Computed values

Q: What does r2SCAN+rVV10 give for one Ne atom in amorphous GeS2 (at one cell's lowest site, centred 3.13 Å from the nearest atom of the undisturbed glass, closest contact Ne to S 3.15 Å, at rest) (remark: a learned potential made the glass)?
A: The Bader charge of Ne is -0.03 e, the largest displacement of an atom of the glass is 0.03 Å and the strain energy of the glass is 0.00 eV.

Task: estimate the r2SCAN+rVV10 result for one Ne atom in non-crystalline Ga2O3 (at one cell's bottleneck, in a ring of 4 Ga and 4 O atoms, centred 1.59 Å from the nearest atom of the undisturbed glass, closest contact Ne to O 2.20 Å, at the transition state) (remark: a learned potential made the glass).
Answer: Bader charge of Ne -0.07 e, largest displacement of an atom of the glass 0.65 Å and strain energy of the glass 0.89 eV